AsBi2O10PPb2 (P1)
functional: HSE06
mean interatomic distance between arsenic and its 4 nearest neighbouring atoms: 1.685 Å

Al2As2GaIn3P4 (Cm)
functional: HSE06
mean interatomic distance between arsenic and its 4 nearest neighbouring atoms: 2.527 Å
mean interatomic distance between phosphorus and its 4 nearest neighbouring atoms: 2.471 Å

AsIn10N2P5Sb2 (Pm)
functional: PBEsol
mean interatomic distance between arsenic and its 4 nearest neighbouring atoms: 2.595 Å
mean interatomic distance between phosphorus and its 4 nearest neighbouring atoms: 2.533 Å

As3CdIn2PSn (Cm)
functional: r2SCAN
mean interatomic distance between arsenic and its 4 nearest neighbouring atoms: 2.640 Å
mean interatomic distance between phosphorus and its 4 nearest neighbouring atoms: 2.564 Å

ordered W0.25Mo0.75P1.5As0.5 (Cm)
functional: r2SCAN
mean interatomic distance between arsenic and its 4 nearest neighbouring atoms: 2.495 Å

ordered In0.25Al0.75P0.5As0.5 (Cm)
functional: r2SCAN
mean interatomic distance between arsenic and its 4 nearest neighbouring atoms: 2.481 Å